At the LDA level, Zn4IrCu (I4/mmm, no. 139) shows an atomic volume of 15.5 Å^3/atom.